Calculated properties

the aqueous cleavage of the Si-H bond of SiF3-H by water, 3 further explicit waters, in pure water, associative path by ωB97M-V/SMD//B3LYP-D4 (remark: this method missed its lab check) => gas-phase electronic component of the free-energy barrier at 25 °C 93.1 kJ/mol, solvation part of ΔG_act (continuum model, T = 25 °C) -67.7 kJ/mol, ΔZPVE term in ΔG‡ (25 °C) -2.5 kJ/mol, thermal contribution to the activation enthalpy (excluding zero-point energy) at 25 °C -1.0 kJ/mol, entropic barrier −TΔS‡ at 25 °C 42.4 kJ/mol
cleavage of the Ge–Ge bond in GeF3-GeH3 (Ge cluster model) by HF in aqueous solution, extra explicit waters: 3, etchant: 1 M, mechanism: associative by ωB97M-V/SMD//B3LYP-D4 (remark: this method missed its lab check; ωB97M-V's barriers for Ge and SiGe are far above those from measured etch rates) => gas-phase electronic component of the free-energy barrier at 25 °C 210.6 kJ/mol, solvation part of ΔG_act (continuum model, T = 25 °C) -78.2 kJ/mol, ΔZPVE term in ΔG‡ (25 °C) -0.5 kJ/mol, thermal contribution to the activation enthalpy (excluding zero-point energy) at 25 °C -0.7 kJ/mol, entropic barrier −TΔS‡ at 25 °C 54.4 kJ/mol
HF2⁻-mediated Mo–O bond scission in the MoO3 model cluster MoO2(OH)-OMoO2OH in water, 3 additional explicit water molecules, 1 M etchant, pathway in which the metal first binds the incoming group by ωB97M-V/SMD//B3LYP-D4 (remark: this method missed its lab check; rough, as its top isn't a saddle; the metal has fewer neighbors than in many solids, so may react far more easily than its film; the metal may hold too few waters; ωB97M-V's barriers on metals are below measured ones; forms with a further bridge, which can be much lower, were left out) => gas-phase electronic component of the free-energy barrier at 25 °C -32.6 kJ/mol, solvation part of ΔG_act (continuum model, T = 25 °C) 86.4 kJ/mol, ΔZPVE term in ΔG‡ (25 °C) -9.8 kJ/mol, thermal contribution to the activation enthalpy (excluding zero-point energy) at 25 °C -0.4 kJ/mol, entropic barrier −TΔS‡ at 25 °C -1.2 kJ/mol
HF2⁻-mediated Si–Ge bond scission in the SiGe model cluster Si(OH)3-GeH3 in water, extra explicit waters: 3, etchant: 1 M, mechanism: associative by ωB97M-V/SMD//B3LYP-D4 (remark: this method missed its lab check; ωB97M-V's barriers for Ge and SiGe are far above those from measured etch rates) => gas-phase electronic component of the free-energy barrier at 25 °C -96.9 kJ/mol, solvation part of ΔG_act (continuum model, T = 25 °C) 71.5 kJ/mol, ΔZPVE term in ΔG‡ (25 °C) 12.4 kJ/mol, thermal contribution to the activation enthalpy (excluding zero-point energy) at 25 °C -1.3 kJ/mol, entropic barrier −TΔS‡ at 25 °C 54.5 kJ/mol
the aqueous cleavage of the Si-N bond of Si(OH)3-N(SiH3)2 (a cluster model of silicon nitride) by H2PO4⁻, 3 further explicit waters, etchant at 1 mol/L, associative path by ωB97M-V/SMD//B3LYP-D4 (remark: this method missed its lab check; ωB97M-V's Si-N barriers are far below those from measured etch rates) => gas-phase electronic component of the free-energy barrier at 25 °C -133.1 kJ/mol, solvation part of ΔG_act (continuum model, T = 25 °C) 133.2 kJ/mol, ΔZPVE term in ΔG‡ (25 °C) 6.3 kJ/mol, thermal contribution to the activation enthalpy (excluding zero-point energy) at 25 °C -3.8 kJ/mol, entropic barrier −TΔS‡ at 25 °C 64.6 kJ/mol
cleavage of the In–O bond by HBr in water for the In(OH)2(H2O)-OIn(OH)2(H2O) cluster model of In2O3, with 3 extra waters treated explicitly, 1 mol L⁻¹ preassembled etchant, metal first coordinates the incoming group by ωB97M-V/SMD//B3LYP-D4 (remark: this method missed its lab check; a structure keeps a stray imaginary mode; the metal has fewer neighbors than in many solids, so may react far more easily than its film; the metal may hold too few waters; ωB97M-V's barriers on metals are below measured ones; forms with a further bridge, which can be much lower, were left out) => gas-phase electronic component of the free-energy barrier at 25 °C 22.0 kJ/mol, solvation part of ΔG_act (continuum model, T = 25 °C) 9.2 kJ/mol, ΔZPVE term in ΔG‡ (25 °C) -0.2 kJ/mol, thermal contribution to the activation enthalpy (excluding zero-point energy) at 25 °C -3.8 kJ/mol, entropic barrier −TΔS‡ at 25 °C 7.5 kJ/mol
aqueous cleavage of the Ta-N bond of TaO(OH)2-NHTaO(OH)2 (a cluster model of the oxidised surface of a nitride of Ta) by HO2⁻ (keeping its O-O bond), 3 additional explicit water molecules, 1 M etchant, pathway in which the metal first binds the incoming group by ωB97M-V/SMD//B3LYP-D4 (remark: this method missed its lab check; a lower path may exist; the metal has fewer neighbors than in many solids, so may react far more easily than its film; the metal may hold too few waters; ωB97M-V's barriers on metals are below measured ones; forms with a further bridge, which can be much lower, were left out) => gas-phase electronic component of the free-energy barrier at 25 °C 89.9 kJ/mol, solvation part of ΔG_act (continuum model, T = 25 °C) -36.7 kJ/mol, ΔZPVE term in ΔG‡ (25 °C) 1.3 kJ/mol, thermal contribution to the activation enthalpy (excluding zero-point energy) at 25 °C -0.9 kJ/mol, entropic barrier −TΔS‡ at 25 °C 1.2 kJ/mol
Al–N bond cleavage in Al(OH)2(H2O)-NHAl(OH)2(H2O) (a cluster model of AlN) by F⁻ in aqueous solution, 3 additional explicit water molecules, 1 M etchant, pathway in which the metal first binds the incoming group by ωB97M-V/SMD//B3LYP-D4 (remark: this method missed its lab check; the metal has fewer neighbors than in many solids, so may react far more easily than its film; the metal may hold too few waters; ωB97M-V's barriers on metals are below measured ones; forms with a further bridge, which can be much lower, were left out) => gas-phase electronic component of the free-energy barrier at 25 °C 47.8 kJ/mol, solvation part of ΔG_act (continuum model, T = 25 °C) 7.3 kJ/mol, ΔZPVE term in ΔG‡ (25 °C) -6.3 kJ/mol, thermal contribution to the activation enthalpy (excluding zero-point energy) at 25 °C -1.7 kJ/mol, entropic barrier −TΔS‡ at 25 °C 4.4 kJ/mol
aqueous cleavage of the Si-O bond of Si(CH2NH2)(OH)2-OSiH3 (a cluster model of a low-k film or a silane's monolayer) by OH⁻, extra explicit waters: 3, etchant: 1 M, mechanism: associative by ωB97M-V/SMD//B3LYP-D4 (remark: this method missed its lab check) => gas-phase electronic component of the free-energy barrier at 25 °C 60.9 kJ/mol, solvation part of ΔG_act (continuum model, T = 25 °C) -5.9 kJ/mol, ΔZPVE term in ΔG‡ (25 °C) -2.5 kJ/mol, thermal contribution to the activation enthalpy (excluding zero-point energy) at 25 °C -5.0 kJ/mol, entropic barrier −TΔS‡ at 25 °C 12.5 kJ/mol
aqueous-phase reaction of HF2⁻ with Ge(GeH3)3-GeH3 (Ge cluster model) that breaks the Ge-Ge bond, 3 additional explicit water molecules, 1 M etchant, direct pathway without adduct formation by ωB97M-V/SMD//B3LYP-D4 (remark: this method missed its lab check; ωB97M-V's barriers for Ge and SiGe are far above those from measured etch rates) => gas-phase electronic component of the free-energy barrier at 25 °C 105.8 kJ/mol, solvation part of ΔG_act (continuum model, T = 25 °C) 31.3 kJ/mol, ΔZPVE term in ΔG‡ (25 °C) -15.0 kJ/mol, thermal contribution to the activation enthalpy (excluding zero-point energy) at 25 °C 5.2 kJ/mol, entropic barrier −TΔS‡ at 25 °C 42.3 kJ/mol
Sn–O bond cleavage in Sn(OH)2F-OSn(OH)3 (a cluster model of SnO2) by F⁻ in aqueous solution, 3 additional explicit water molecules, 1 M etchant, pathway in which the metal first binds the incoming group by ωB97M-V/SMD//B3LYP-D4 (remark: this method missed its lab check; the metal has fewer neighbors than in many solids, so may react far more easily than its film; the metal may hold too few waters; ωB97M-V's barriers on metals are below measured ones; forms with a further bridge, which can be much lower, were left out) => gas-phase electronic component of the free-energy barrier at 25 °C 14.8 kJ/mol, solvation part of ΔG_act (continuum model, T = 25 °C) 37.1 kJ/mol, ΔZPVE term in ΔG‡ (25 °C) 0.2 kJ/mol, thermal contribution to the activation enthalpy (excluding zero-point energy) at 25 °C -0.4 kJ/mol, entropic barrier −TΔS‡ at 25 °C 0.2 kJ/mol
cleavage of the Zr–O bond by HCl in water for the ZrF3-OZr(OH)3 cluster model of ZrO2, with 3 extra waters treated explicitly, 1 mol L⁻¹ preassembled etchant, metal first coordinates the incoming group by ωB97M-V/SMD//B3LYP-D4 (remark: this method missed its lab check; the metal has fewer neighbors than in many solids, so may react far more easily than its film; the metal may hold too few waters; ωB97M-V's barriers on metals are below measured ones; forms with a further bridge, which can be much lower, were left out) => gas-phase electronic component of the free-energy barrier at 25 °C -58.1 kJ/mol, solvation part of ΔG_act (continuum model, T = 25 °C) 124.0 kJ/mol, ΔZPVE term in ΔG‡ (25 °C) -6.4 kJ/mol, thermal contribution to the activation enthalpy (excluding zero-point energy) at 25 °C -1.1 kJ/mol, entropic barrier −TΔS‡ at 25 °C 2.4 kJ/mol
aqueous cleavage of the Si-O bond of Si-OH at a corner of the cube Si8O12, whose other corners bear H (a cluster model of SiO2) by HF with H3O⁺, associative route in 1 M pre-associated etchant with 3 extra explicit solvent waters by ωB97M-V/SMD//B3LYP-D4 (remark: this method missed its lab check) => gas-phase electronic component of the free-energy barrier at 25 °C 12.9 kJ/mol, solvation part of ΔG_act (continuum model, T = 25 °C) -13.1 kJ/mol, ΔZPVE term in ΔG‡ (25 °C) 11.9 kJ/mol, thermal contribution to the activation enthalpy (excluding zero-point energy) at 25 °C -1.2 kJ/mol, entropic barrier −TΔS‡ at 25 °C 60.9 kJ/mol
the aqueous oxidation of the Si-Ge bond of SiH(GeH3)2-GeH3 (a cluster model of SiGe) by peracetic acid, 3 further explicit waters, etchant at 1 mol/L, multistep oxidation by ωB97M-V/SMD//B3LYP-D4 (remark: this method missed its lab check; ωB97M-V's barriers for Ge and SiGe are far above those from measured etch rates) => gas-phase electronic component of the free-energy barrier at 25 °C 113.5 kJ/mol, solvation part of ΔG_act (continuum model, T = 25 °C) -43.5 kJ/mol, ΔZPVE term in ΔG‡ (25 °C) -4.0 kJ/mol, thermal contribution to the activation enthalpy (excluding zero-point energy) at 25 °C 0.4 kJ/mol, entropic barrier −TΔS‡ at 25 °C 55.0 kJ/mol
the aqueous cleavage of the Si-Si bond of Si(OSiH3)2(SiH3)-SiH3 (a cluster model of silicon under its native oxide) by HF, 3 further explicit waters, etchant at 1 mol/L, associative path by ωB97M-V/SMD//B3LYP-D4 (remark: this method missed its lab check) => gas-phase electronic component of the free-energy barrier at 25 °C 90.1 kJ/mol, solvation part of ΔG_act (continuum model, T = 25 °C) -78.0 kJ/mol, ΔZPVE term in ΔG‡ (25 °C) 6.7 kJ/mol, thermal contribution to the activation enthalpy (excluding zero-point energy) at 25 °C -1.7 kJ/mol, entropic barrier −TΔS‡ at 25 °C 58.9 kJ/mol
aqueous-phase Si–Cl bond breaking by F⁻ attack on a Si(SiH3)3–Cl cluster representing silicon after halogen etching, extra explicit waters: 3, etchant: 1 M, mechanism: associative by ωB97M-V/SMD//B3LYP-D4 (remark: this method missed its lab check; rough, as its top isn't a saddle) => gas-phase electronic component of the free-energy barrier at 25 °C 131.8 kJ/mol, solvation part of ΔG_act (continuum model, T = 25 °C) -77.2 kJ/mol, ΔZPVE term in ΔG‡ (25 °C) -4.3 kJ/mol, thermal contribution to the activation enthalpy (excluding zero-point energy) at 25 °C 1.2 kJ/mol, entropic barrier −TΔS‡ at 25 °C -5.2 kJ/mol